r2SCAN+rVV10 gives AlCl3 on beta-Si3N4 (0001) having 6.0 NH2/nm² plus 6.0 NH/nm² (molecular adsorbate, areal density 0.67 nm⁻²) a min. d(Al–N), adsorbate Al to surface N of 1.92 Å and a largest change in Al-Cl bond length on adsorption of 0.070 Å.